DFT results

Within r2SCAN, In₂Al₂BP₅ (Cm) (+2.4% biaxial strain in the (010) plane) is found to have a ΔE vs. the undeformed cell of 13.75 meV/atom and an average in-plane stress (tensile positive) of 4.475 GPa.

Within r2SCAN+D3(BJ), C8H7ClO2Ru (P-1) (remark: doubtful) is found to have a directionally averaged hole effective mass (harmonic mean) of 7.775 mₑ.

Si2CN4 (Aea2) (+0.5% uniaxial strain along [010]) was studied in r2SCAN+rVV10, where its ΔE vs. the undeformed cell equals 0.404 meV/atom and its σ (uniaxial, tension positive) equals 1.986 GPa.

Fe₃Co₂Mn (P3̄m1) was studied in WC, where its magnetic moment per atom equals 2.2 Bohr magnetons per atom.

Within HSE06, Li2O (Pnma) (+1.5% uniaxial strain along [001], other dimensions held) is found to have a calculated lowest direct band-gap energy E_dir of 7.357 eV, a ΔE vs. the undeformed cell of 0.443 meV/atom and a σ (uniaxial, tension positive) of 2.149 GPa.

Within mBEEF, BaAg2SiS3Se (Cmm2) is found to have a directionally averaged hole effective mass (harmonic mean) of 0.552 mₑ.

CaLa₂HfO₆ (R3̄) was studied in DD-r2SCANH, where its calculated lowest direct band-gap energy E_dir equals 7.069 eV and its median optical excitation energy equals 11.11 eV.

AlSBr (C2/m) was studied in HSE06+D3, where its calculated density equals 2.777 g/cm3, its avg. NN distance rNN equals 2.259 Å, its a equals 14.26 Å, its lattice constant b equals 3.692 Å, its c lattice constant equals 6.798 Å and its ∠(a, c) of the conventional cell equals 111.7 deg.